B27-TiB, +1.6% equibiaxial strain in (001), other strain components zero by GGA-PBEsol -> theoretical band-gap energy 0.0 eV [observed: unstrained TiB (Pnma): band gap 0 eV (a metal, no gap)]
trigonal titanium tin selenide (TiSnSe4) [P3m1, trigonal], P3m1 ordered phase, 0% dissimilar pairs by r²SCAN -> theoretical band-gap energy 0.3 eV
NaLiP2F12 [R-3m] by GLLB-SC -> theoretical band-gap energy 12.6 eV
monoclinic indium gallium antimonide (InGa2Sb3) [Cm, monoclinic] by r²SCAN+rVV10 -> theoretical band-gap energy 0.0 eV